Simulation summary

Calculations on a pair of neutral Si and Cs atoms in vacuum (lowest electronic state found, spin-unrestricted) with scalar-relativistic r²SCAN yield an expectation value of the total spin-squared operator S² at r = 0.25 Å of 3.75, an expectation value of the total spin-squared operator S² at r = 0.3 Å of 3.75, an expectation value of the total spin-squared operator S² at r = 0.35 Å of 3.76, an expectation value of the total spin-squared operator S² at r = 0.4 Å of 0.78, an expectation value of the total spin-squared operator S² at r = 0.45 Å of 0.77 and an expectation value of the total spin-squared operator S² at r = 0.5 Å of 3.76.
Calculations on a pair of neutral Sb and Cs atoms in vacuum (lowest electronic state found, spin-unrestricted) with scalar-relativistic r²SCAN yield an expectation value of the total spin-squared operator S² at r = 2.4 Å of 0.00, an expectation value of the total spin-squared operator S² at r = 2.6 Å of 2.01, an expectation value of the total spin-squared operator S² at r = 2.8 Å of 2.01 and an expectation value of the total spin-squared operator S² at r = 3 Å of 2.01.
With scalar-relativistic r²SCAN, we obtain for a pair of neutral B and Cs atoms in vacuum (lowest electronic state found, spin-unrestricted) an expectation value of the total spin-squared operator S² at r = 2 Å of 2.03, an expectation value of the total spin-squared operator S² at r = 2.2 Å of 2.02 and an expectation value of the total spin-squared operator S² at r = 2.4 Å of 2.01.
Calculations on a pair of neutral As and Y atoms in vacuum (lowest electronic state found, spin-unrestricted) with scalar-relativistic r²SCAN yield an expectation value of the total spin-squared operator S² at r = 1.3 Å of 2.00, an expectation value of the total spin-squared operator S² at r = 1.4 Å of 2.00, an expectation value of the total spin-squared operator S² at r = 1.5 Å of 2.00, an expectation value of the total spin-squared operator S² at r = 1.6 Å of 2.00, an expectation value of the total spin-squared operator S² at r = 1.8 Å of 2.01 and an expectation value of the total spin-squared operator S² at r = 2 Å of 0.00.
Calculations on a pair of neutral Cl and Sr atoms in vacuum (lowest electronic state found, spin-unrestricted) with scalar-relativistic r²SCAN yield an expectation value of the total spin-squared operator S² at r = 0.2 Å of 0.75, an expectation value of the total spin-squared operator S² at r = 0.25 Å of 0.75, an expectation value of the total spin-squared operator S² at r = 0.3 Å of 0.75, an expectation value of the total spin-squared operator S² at r = 0.35 Å of 0.75, an expectation value of the total spin-squared operator S² at r = 0.4 Å of 0.75 and an expectation value of the total spin-squared operator S² at r = 0.45 Å of 0.75.
Calculations on a pair of neutral Be and Xe atoms in vacuum (lowest electronic state found, spin-unrestricted) with scalar-relativistic r²SCAN yield an expectation value of the total spin-squared operator S² at r = 0.9 Å of 2.01, an expectation value of the total spin-squared operator S² at r = 1 Å of 2.01, an expectation value of the total spin-squared operator S² at r = 1.1 Å of 2.01, an expectation value of the total spin-squared operator S² at r = 1.2 Å of 0.00, an expectation value of the total spin-squared operator S² at r = 1.3 Å of 0.00 and an expectation value of the total spin-squared operator S² at r = 1.4 Å of 0.00.
Calculations on a pair of neutral Si and Hg atoms in vacuum (lowest electronic state found, spin-unrestricted) with scalar-relativistic r²SCAN yield an expectation value of the total spin-squared operator S² at r = 0.6 Å of 0.00, an expectation value of the total spin-squared operator S² at r = 0.7 Å of 0.00, an expectation value of the total spin-squared operator S² at r = 0.8 Å of 0.00, an expectation value of the total spin-squared operator S² at r = 0.9 Å of 2.01, an expectation value of the total spin-squared operator S² at r = 1 Å of 2.01 and an expectation value of the total spin-squared operator S² at r = 1.1 Å of 2.01.
Calculations on a pair of neutral N and Pd atoms in vacuum (lowest electronic state found, spin-unrestricted) with scalar-relativistic r²SCAN yield an expectation value of the total spin-squared operator S² at r = 0.15 Å of 1.02, an expectation value of the total spin-squared operator S² at r = 0.2 Å of 3.75, an expectation value of the total spin-squared operator S² at r = 0.25 Å of 3.75, an expectation value of the total spin-squared operator S² at r = 0.3 Å of 3.75, an expectation value of the total spin-squared operator S² at r = 0.35 Å of 3.75 and an expectation value of the total spin-squared operator S² at r = 0.4 Å of 3.76.
Calculations on a pair of neutral N and Te atoms in vacuum (lowest electronic state found, spin-unrestricted) with scalar-relativistic r²SCAN yield an expectation value of the total spin-squared operator S² at r = 1 Å of 3.76, an expectation value of the total spin-squared operator S² at r = 1.1 Å of 0.76, an expectation value of the total spin-squared operator S² at r = 1.2 Å of 0.76, an expectation value of the total spin-squared operator S² at r = 1.3 Å of 0.76, an expectation value of the total spin-squared operator S² at r = 1.4 Å of 0.76 and an expectation value of the total spin-squared operator S² at r = 1.5 Å of 0.76.
Calculations on a pair of neutral Ne and Tc atoms in vacuum (lowest electronic state found, spin-unrestricted) with scalar-relativistic r²SCAN yield an expectation value of the total spin-squared operator S² at r = 0.5 Å of 3.76, an expectation value of the total spin-squared operator S² at r = 0.6 Å of 0.87, an expectation value of the total spin-squared operator S² at r = 0.7 Å of 0.82, an expectation value of the total spin-squared operator S² at r = 0.8 Å of 0.78, an expectation value of the total spin-squared operator S² at r = 0.9 Å of 0.75 and an expectation value of the total spin-squared operator S² at r = 1 Å of 0.77.
With scalar-relativistic r²SCAN, we obtain for an isolated pair of neutral Y and Xe atoms (lowest electronic state found, spin-unrestricted) an expectation value of the total spin-squared operator S² at r = 1.4 Å of 3.76, an expectation value of the total spin-squared operator S² at r = 1.5 Å of 3.76, an expectation value of the total spin-squared operator S² at r = 1.6 Å of 0.76, an expectation value of the total spin-squared operator S² at r = 1.8 Å of 0.76, an expectation value of the total spin-squared operator S² at r = 2 Å of 0.77 and an expectation value of the total spin-squared operator S² at r = 2.2 Å of 1.22.
Calculations on a pair of neutral Li and Ga atoms in vacuum (lowest electronic state found, spin-unrestricted) with scalar-relativistic r²SCAN yield an expectation value of the total spin-squared operator S² at r = 0.7 Å of 2.02, an expectation value of the total spin-squared operator S² at r = 0.8 Å of 2.02, an expectation value of the total spin-squared operator S² at r = 0.9 Å of 2.02, an expectation value of the total spin-squared operator S² at r = 1 Å of 2.02, an expectation value of the total spin-squared operator S² at r = 1.1 Å of 2.02 and an expectation value of the total spin-squared operator S² at r = 1.2 Å of 2.02.
With scalar-relativistic r²SCAN, we obtain for a pair of neutral Sn and Re atoms in vacuum (lowest electronic state found, spin-unrestricted) an expectation value of the total spin-squared operator S² at r = 0.9 Å of 0.75, an expectation value of the total spin-squared operator S² at r = 1 Å of 0.75, an expectation value of the total spin-squared operator S² at r = 1.1 Å of 0.76, an expectation value of the total spin-squared operator S² at r = 1.2 Å of 0.76, an expectation value of the total spin-squared operator S² at r = 1.3 Å of 0.76 and an expectation value of the total spin-squared operator S² at r = 1.4 Å of 0.84.
Calculations on an isolated pair of neutral Ge and Rb atoms (lowest electronic state found, spin-unrestricted) with scalar-relativistic r²SCAN yield an expectation value of the total spin-squared operator S² at r = 0.3 Å of 0.75, an expectation value of the total spin-squared operator S² at r = 0.35 Å of 0.76, an expectation value of the total spin-squared operator S² at r = 0.4 Å of 0.75, an expectation value of the total spin-squared operator S² at r = 0.45 Å of 0.75, an expectation value of the total spin-squared operator S² at r = 0.5 Å of 3.76 and an expectation value of the total spin-squared operator S² at r = 0.6 Å of 3.76.
With scalar-relativistic r²SCAN, we obtain for a pair of neutral Cl and Tl atoms in vacuum (lowest electronic state found, spin-unrestricted) an expectation value of the total spin-squared operator S² at r = 0.7 Å of 0.00, an expectation value of the total spin-squared operator S² at r = 0.8 Å of 0.00, an expectation value of the total spin-squared operator S² at r = 0.9 Å of 0.00, an expectation value of the total spin-squared operator S² at r = 1 Å of 0.00, an expectation value of the total spin-squared operator S² at r = 1.1 Å of 0.00 and an expectation value of the total spin-squared operator S² at r = 1.2 Å of 0.00.
Calculations on an isolated pair of neutral He and Ti atoms (lowest electronic state found, spin-unrestricted) with scalar-relativistic r²SCAN yield an expectation value of the total spin-squared operator S² at r = 0.05 Å of 12, an expectation value of the total spin-squared operator S² at r = 0.07 Å of 12, an expectation value of the total spin-squared operator S² at r = 0.1 Å of 12, an expectation value of the total spin-squared operator S² at r = 0.125 Å of 6.00, an expectation value of the total spin-squared operator S² at r = 0.15 Å of 6.00 and an expectation value of the total spin-squared operator S² at r = 0.2 Å of 6.00.
Calculations on a pair of neutral Nb and Pt atoms in vacuum (lowest electronic state found, spin-unrestricted) with scalar-relativistic r²SCAN yield an expectation value of the total spin-squared operator S² at r = 1.4 Å of 3.76, an expectation value of the total spin-squared operator S² at r = 1.5 Å of 3.76, an expectation value of the total spin-squared operator S² at r = 1.6 Å of 3.76, an expectation value of the total spin-squared operator S² at r = 1.8 Å of 3.76 and an expectation value of the total spin-squared operator S² at r = 2 Å of 3.77.
Calculations on an isolated pair of neutral Cs and Re atoms (lowest electronic state found, spin-unrestricted) with scalar-relativistic r²SCAN yield an expectation value of the total spin-squared operator S² at r = 0.9 Å of 0.00, an expectation value of the total spin-squared operator S² at r = 1 Å of 0.00, an expectation value of the total spin-squared operator S² at r = 1.1 Å of 0.00, an expectation value of the total spin-squared operator S² at r = 1.2 Å of 2.01, an expectation value of the total spin-squared operator S² at r = 1.3 Å of 2.01 and an expectation value of the total spin-squared operator S² at r = 1.4 Å of 2.01.
With scalar-relativistic r²SCAN, we obtain for a pair of neutral Sn and Xe atoms in vacuum (lowest electronic state found, spin-unrestricted) an expectation value of the total spin-squared operator S² at r = 0.35 Å of 2.01, an expectation value of the total spin-squared operator S² at r = 0.4 Å of 2.01, an expectation value of the total spin-squared operator S² at r = 0.45 Å of 2.01, an expectation value of the total spin-squared operator S² at r = 0.5 Å of 2.01, an expectation value of the total spin-squared operator S² at r = 0.6 Å of 2.29 and an expectation value of the total spin-squared operator S² at r = 0.7 Å of 2.00.
With scalar-relativistic r²SCAN, we obtain for a pair of neutral Rh and Ir atoms in vacuum (lowest electronic state found, spin-unrestricted) an expectation value of the total spin-squared operator S² at r = 0.9 Å of 2.09, an expectation value of the total spin-squared operator S² at r = 1 Å of 2.10, an expectation value of the total spin-squared operator S² at r = 1.1 Å of 2.01, an expectation value of the total spin-squared operator S² at r = 1.2 Å of 2.00, an expectation value of the total spin-squared operator S² at r = 1.3 Å of 0.00 and an expectation value of the total spin-squared operator S² at r = 1.4 Å of 0.00.
With scalar-relativistic r²SCAN, we obtain for a pair of neutral Cr and Se atoms in vacuum (lowest electronic state found, spin-unrestricted) an expectation value of the total spin-squared operator S² at r = 0.6 Å of 0.00, an expectation value of the total spin-squared operator S² at r = 0.7 Å of 2.00, an expectation value of the total spin-squared operator S² at r = 0.8 Å of 2.00, an expectation value of the total spin-squared operator S² at r = 0.9 Å of 2.01, an expectation value of the total spin-squared operator S² at r = 1 Å of 6.01 and an expectation value of the total spin-squared operator S² at r = 1.1 Å of 12.01.
With scalar-relativistic r²SCAN, we obtain for a pair of neutral C and Lu atoms in vacuum (lowest electronic state found, spin-unrestricted) an expectation value of the total spin-squared operator S² at r = 0.5 Å of 0.75, an expectation value of the total spin-squared operator S² at r = 0.6 Å of 0.75, an expectation value of the total spin-squared operator S² at r = 0.7 Å of 0.76, an expectation value of the total spin-squared operator S² at r = 0.8 Å of 0.76, an expectation value of the total spin-squared operator S² at r = 0.9 Å of 0.76 and an expectation value of the total spin-squared operator S² at r = 1 Å of 0.75.
Calculations on a pair of neutral B and Rh atoms in vacuum (lowest electronic state found, spin-unrestricted) with scalar-relativistic r²SCAN yield an expectation value of the total spin-squared operator S² at r = 0.9 Å of 0.00, an expectation value of the total spin-squared operator S² at r = 1 Å of 0.00, an expectation value of the total spin-squared operator S² at r = 1.1 Å of 0.00, an expectation value of the total spin-squared operator S² at r = 1.2 Å of 0.00, an expectation value of the total spin-squared operator S² at r = 1.3 Å of 0.00 and an expectation value of the total spin-squared operator S² at r = 1.4 Å of 0.00.
Calculations on an isolated pair of neutral Ni and Br atoms (lowest electronic state found, spin-unrestricted) with scalar-relativistic r²SCAN yield an expectation value of the total spin-squared operator S² at r = 2 Å of 0.80.
Calculations on a pair of neutral S and As atoms in vacuum (lowest electronic state found, spin-unrestricted) with scalar-relativistic r²SCAN yield an expectation value of the total spin-squared operator S² at r = 0.2 Å of 0.75, an expectation value of the total spin-squared operator S² at r = 0.25 Å of 0.75, an expectation value of the total spin-squared operator S² at r = 0.3 Å of 0.75, an expectation value of the total spin-squared operator S² at r = 0.35 Å of 0.87, an expectation value of the total spin-squared operator S² at r = 0.4 Å of 3.76 and an expectation value of the total spin-squared operator S² at r = 0.45 Å of 3.76.
With scalar-relativistic r²SCAN, we obtain for a pair of neutral Na and Sb atoms in vacuum (lowest electronic state found, spin-unrestricted) an expectation value of the total spin-squared operator S² at r = 0.2 Å of 2.01, an expectation value of the total spin-squared operator S² at r = 0.25 Å of 2.01, an expectation value of the total spin-squared operator S² at r = 0.3 Å of 2.00, an expectation value of the total spin-squared operator S² at r = 0.35 Å of 0.00, an expectation value of the total spin-squared operator S² at r = 0.4 Å of 0.00 and an expectation value of the total spin-squared operator S² at r = 0.45 Å of 0.00.
With scalar-relativistic r²SCAN, we obtain for a pair of neutral Si and Ir atoms in vacuum (lowest electronic state found, spin-unrestricted) an expectation value of the total spin-squared operator S² at r = 0.6 Å of 3.76, an expectation value of the total spin-squared operator S² at r = 0.7 Å of 3.76, an expectation value of the total spin-squared operator S² at r = 0.8 Å of 3.76, an expectation value of the total spin-squared operator S² at r = 0.9 Å of 3.76, an expectation value of the total spin-squared operator S² at r = 1 Å of 0.78 and an expectation value of the total spin-squared operator S² at r = 1.1 Å of 0.75.
Calculations on a pair of neutral Be and Au atoms in vacuum (lowest electronic state found, spin-unrestricted) with scalar-relativistic r²SCAN yield an expectation value of the total spin-squared operator S² at r = 0.45 Å of 0.76, an expectation value of the total spin-squared operator S² at r = 0.5 Å of 0.76, an expectation value of the total spin-squared operator S² at r = 0.6 Å of 0.76, an expectation value of the total spin-squared operator S² at r = 0.7 Å of 0.76, an expectation value of the total spin-squared operator S² at r = 0.8 Å of 0.75 and an expectation value of the total spin-squared operator S² at r = 0.9 Å of 0.75.
With scalar-relativistic r²SCAN, we obtain for a pair of neutral Na and Mo atoms in vacuum (lowest electronic state found, spin-unrestricted) an expectation value of the total spin-squared operator S² at r = 0.5 Å of 3.76, an expectation value of the total spin-squared operator S² at r = 0.6 Å of 0.91, an expectation value of the total spin-squared operator S² at r = 0.7 Å of 0.86, an expectation value of the total spin-squared operator S² at r = 0.8 Å of 0.80, an expectation value of the total spin-squared operator S² at r = 0.9 Å of 0.79 and an expectation value of the total spin-squared operator S² at r = 1 Å of 0.78.
With scalar-relativistic r²SCAN, we obtain for an isolated pair of neutral Sr and La atoms (lowest electronic state found, spin-unrestricted) an expectation value of the total spin-squared operator S² at r = 1.4 Å of 8.76, an expectation value of the total spin-squared operator S² at r = 1.5 Å of 8.76, an expectation value of the total spin-squared operator S² at r = 1.6 Å of 3.76, an expectation value of the total spin-squared operator S² at r = 1.8 Å of 3.77, an expectation value of the total spin-squared operator S² at r = 2 Å of 3.78 and an expectation value of the total spin-squared operator S² at r = 2.2 Å of 3.82.
Calculations on a pair of neutral S and Xe atoms in vacuum (lowest electronic state found, spin-unrestricted) with scalar-relativistic r²SCAN yield an expectation value of the total spin-squared operator S² at r = 0.25 Å of 2.03, an expectation value of the total spin-squared operator S² at r = 0.3 Å of 2.87, an expectation value of the total spin-squared operator S² at r = 0.35 Å of 2.01, an expectation value of the total spin-squared operator S² at r = 0.4 Å of 2.01, an expectation value of the total spin-squared operator S² at r = 0.45 Å of 2.01 and an expectation value of the total spin-squared operator S² at r = 0.5 Å of 2.02.
With scalar-relativistic r²SCAN, we obtain for a pair of neutral Co and Tc atoms in vacuum (lowest electronic state found, spin-unrestricted) an expectation value of the total spin-squared operator S² at r = 1.2 Å of 0.59, an expectation value of the total spin-squared operator S² at r = 1.3 Å of 0.50, an expectation value of the total spin-squared operator S² at r = 1.4 Å of 0.48, an expectation value of the total spin-squared operator S² at r = 1.5 Å of 6.02, an expectation value of the total spin-squared operator S² at r = 1.6 Å of 6.03 and an expectation value of the total spin-squared operator S² at r = 1.8 Å of 6.10.